Calculated properties

η-Ti4Cu2O, Mn_Ti defect (16-fold site), 1 in 16 by DFT (PBEsol) → average DOS within approximately ±0.4 eV of the Fermi level 0.879 states/eV per atom, spin polarization near E_F -0.87 %, total spin magnetic moment of the cell 1.319 μB, maximum local spin moment 2.933 μB